DFT results

Within PET-MAD-S 1.6+D3(BJ) (machine-learned potential), BiInSe2Te (R3m) is found to have a lowest ω_opt(Γ) (< 0 if imaginary) of 30.79 cm-1.
Within r²SCAN+D3(BJ), P2O3 (Fd-3m) is found to have a lowest ω_opt(Γ) (< 0 if imaginary) of 95.66 cm-1.
Within PET-OMat-S (machine-learned potential), Ba2LiNaP2 (No. 189) is found to have a lowest ω_opt(Γ) (< 0 if imaginary) of 56.09 cm-1.
Within DFT-LDA, Pd5Sr (No. 191) is found to have a lowest ω_opt(Γ) (< 0 if imaginary) of 65.01 cm-1.
perovskite-type rubidium niobate (No. 38) (biaxial ε∥ = -1.5%, (001) plane) was studied in GGA-PBEsol, where its lowest ω_opt(Γ) (< 0 if imaginary) equals 151.0 cm-1, its average electronic part of the relative permittivity equals 5.375 and its n_avg (long-wavelength limit, mean over directions) equals 2.318.
Within GGA-PBE, BaZnNF (P4/nmm) is found to have a lowest ω_opt(Γ) (< 0 if imaginary) of 45.39 cm-1, an average electronic part of the relative permittivity of 5.721 and a n_avg (long-wavelength limit, mean over directions) of 2.392.
Within PET-OMAD-S (machine-learned potential), In5NP2As2 (No. 160) is found to have a lowest ω_opt(Γ) (< 0 if imaginary) of 30.64 cm-1.
Within r²SCAN, YGa2 (P6/mmm) (+3% uniaxial strain along [0001], other dimensions held) (remark: doubtful: the differences between the cells may be largely numerical noise or rounding) is found to have a lowest ω_opt(Γ) (< 0 if imaginary) of 55.57 cm-1.
PbGeSi14 (No. 111) was studied in GGA-PBE, where its lowest ω_opt(Γ) (< 0 if imaginary) equals 66.28 cm-1.
SnSi2Ge3 (Imm2) was studied in MACE-MPA-0 (machine-learned potential), where its lowest ω_opt(Γ) (< 0 if imaginary) equals 75.78 cm-1.
Al2ZnNiBe2 (No. 6) was studied in PET-OMat-S (machine-learned potential), where its lowest ω_opt(Γ) (< 0 if imaginary) equals -121.6 cm-1.
Within PET-OMAD-S (machine-learned potential), Ti2Hf2C3N (No. 160) is found to have a lowest ω_opt(Γ) (< 0 if imaginary) of 110.6 cm-1.
Within r²SCAN, calcium fluoride (No. 225) (ε_[110] = +1.5%, uniaxial) is found to have a lowest ω_opt(Γ) (< 0 if imaginary) of 256.9 cm-1.
ZrLa2N2S2 (No. 187) was studied in SevenNet-l3i5 (machine-learned potential), where its lowest ω_opt(Γ) (< 0 if imaginary) equals 27.45 cm-1.
Within GGA-PBEsol, KMgSb (P4/nmm) (on the lattice of KMgBi) is found to have a lowest ω_opt(Γ) (< 0 if imaginary) of 73.36 cm-1.
Within PET-OMat-S+D3(BJ) (machine-learned potential), Zr2S3Se (No. 156) is found to have a lowest ω_opt(Γ) (< 0 if imaginary) of 33.74 cm-1.
Within MACE-MPA-0 (machine-learned potential), Sn2CaSrO6 (No. 123) is found to have a lowest ω_opt(Γ) (< 0 if imaginary) of -198.1 cm-1.
Within PET-OMat-S (machine-learned potential), Ru3CrSi4 (No. 146) is found to have a lowest ω_opt(Γ) (< 0 if imaginary) of 146.1 cm-1.
Within GGA-PBE, HfSiC2 (R3m) (+1.5% uniaxial strain along [1-100], other dimensions held) is found to have a lowest ω_opt(Γ) (< 0 if imaginary) of 133.0 cm-1, an average electronic part of the relative permittivity of 11.74 and a n_avg (long-wavelength limit, mean over directions) of 3.426.
MgZn3S4 (P3m1) (-3.6% uniaxial strain along [0001], other dimensions held) was studied in GGA-PBEsol, where its lowest ω_opt(Γ) (< 0 if imaginary) equals 46.48 cm-1, its average electronic part of the relative permittivity equals 5.512, its n_avg (long-wavelength limit, mean over directions) equals 2.348 and its Δn (ne − no) equals -0.026.
Within PBE+D4, trigonal tellurium is found to have a lowest ω_opt(Γ) (< 0 if imaginary) of 82.26 cm-1.
GeSi4C5 (No. 160) was studied in PET-MAD-S 1.6 (machine-learned potential), where its lowest ω_opt(Γ) (< 0 if imaginary) equals 134.0 cm-1.
Within PET-MAD-S 1.6 (machine-learned potential), WC-type NbN (P-6m2) is found to have a lowest ω_opt(Γ) (< 0 if imaginary) of 498.6 cm-1.
Within MACE-MPA-0 (machine-learned potential), Al2Ga2InYP6 (No. 8) is found to have a lowest ω_opt(Γ) (< 0 if imaginary) of -27.08 cm-1.
Within r²SCAN, a sheet of ZrNCl (+0.75% uniaxial strain in its plane, at right angles to a shortest lattice vector) is found to have a lowest ω_opt(Γ) (< 0 if imaginary) of 120.9 cm-1.
InAlP2 (P-4m2) (-0.8% biaxial strain in the (001) plane) was studied in GGA-PBE, where its lowest ω_opt(Γ) (< 0 if imaginary) equals 100.1 cm-1.
Within r²SCAN+rVV10, GaAlN2 (No. 156) is found to have a lowest ω_opt(Γ) (< 0 if imaginary) of 190.2 cm-1.
BiTl2SbTe4 (No. 12) was studied in PET-OMat-S (machine-learned potential), where its lowest ω_opt(Γ) (< 0 if imaginary) equals 29.36 cm-1.
wurtzite InN (P63mc) (+0.75% biaxial strain in the (10-10) plane) was studied in GGA-PBEsol, where its lowest ω_opt(Γ) (< 0 if imaginary) equals 82.88 cm-1.
Within GGA-PBE, hafnium nitride (No. 194) is found to have a lowest ω_opt(Γ) (< 0 if imaginary) of 122.1 cm-1.
KNaH2S2 (Pm) (-1.5% biaxial strain in the (001) plane, other dimensions held) was studied in GGA-PBE, where its lowest ω_opt(Γ) (< 0 if imaginary) equals 51.92 cm-1, its average electronic part of the relative permittivity equals 3.012 and its n_avg (long-wavelength limit, mean over directions) equals 1.736.
Within PET-OMat-S (machine-learned potential), MgNiFe4O8 (F-43m) is found to have a lowest ω_opt(Γ) (< 0 if imaginary) of 190.7 cm-1.